Computed values

crystal	space group	case	method	remark	result
TaPd	P4/nmm	(100) surface, ending in TaPd over TaPd	DFT (r2SCAN)	-	direction-averaged surface stress (tensile positive) 2.4 N/m
Ga₄ZnAs₄S	No. 160	neutral Ga-site vacancy, Wyckoff 3a, (x, y, z) = (0, 0, 0.4), Ga-rich chemical potentials	DFT (r2SCAN)	-	formation enthalpy 3.06 eV
alpha-GeTe	No. 160	Cl replacing Te	r2SCAN+rVV10 with HSE06 band edges	further charges may be stable	transition level ε(+/0) measured from the VBM 0.72 eV; donor ionization energy (+/0) 0.00 eV
GdTiₓGa₁₋ₓO₃ (x = 0.625)	No. 62	random substitutional alloy	hybrid DFT (HSE06)	-	calculated band gap Eg 2.31 eV